| Crystal | Space group | System | Functional | Remark | Result |
|---|---|---|---|---|---|
| ditantalum nitride | P-31m | Br trapped at a vacancy of Ta, Br adjacent to 7 Ta and 4 N, including the cost of creating the Ta vacancy, relative to gas-phase Br$_{2}$ and pure tantalum | PBEsol on rescaled r2SCAN geometries | not checked against measurements | solution energy (without zero-point energy) 4.11 eV; solution energy (with zero-point energy from r2SCAN) 4.14 eV |
| Y interstitial in a-LaAlO$_{3}$ | - | charge state +2, E$_{F}$ at midgap, averaged over the lowest-energy site of each cell | r²SCAN | not checked against measurements; a learned potential made the glass; charge or spin leaves the guest in some cells | solution energy (against bulk Y) -3.04 eV; solution energy (against a free Y atom) -7.15 eV |
| W interstitial in a-HfO$_{2}$ | - | charge state +4, E$_{F}$ at midgap, averaged over the lowest-energy site of each cell | HSE06 on r2SCAN geometries | not checked against measurements; a learned potential made the glass; an electronic state is unsure | solution energy (against a free W atom) -6.83 eV |
| Co interstitial in a-WO$_{3}$ | - | charge state +2, E$_{F}$ at midgap, averaged over the lowest-energy site of each cell | r2SCAN+rVV10 on r2SCAN geometries | not checked against measurements; a learned potential made the glass; the glass settled further in some cells | solution energy (against bulk Co) -2.94 eV; solution energy (against a free Co atom) -7.83 eV |
| IrAl | Pm-3m | Li on Ir's site | r²SCAN | not checked against measurements; the ideal crystal is unstable in this method; may not be converged with the cell's size | solution energy (against bulk Li and bulk Ir) 0.57 eV |
| Mo interstitial in a-TiSi$_{2}$O$_{6}$ | - | charge state +1, E$_{F}$ at midgap, averaged over the lowest-energy site of each cell | DD-PBE0 on r2SCAN geometries | not checked against measurements; a learned potential made the glass | solution energy (against a free Mo atom) -3.87 eV |
| Mo$_{3}$Al | Pm-3n | Ar trapped at a vacancy of Al, Ar with 12 Mo in its coordination shell, energy to create the vacancy included, uptake from Ar gas, Al removed to a pure Al reservoir | r2SCAN+rVV10 on rescaled r2SCAN geometries | not checked against measurements | solution energy (without zero-point energy) 10.15 eV; solution energy (with zero-point energy from r2SCAN) 10.17 eV |
| cobalt disilicide | Fm-3m | Cd$_{Co}$ defect, chemical potentials bounded by the elemental phases or spontaneous vacancy formation, competing compounds not considered | r²SCAN | not checked against measurements | solution energy (Co-rich, Cd from bulk Cd) 3.84 eV; solution energy (Si-rich, Cd from bulk Cd) 2.61 eV |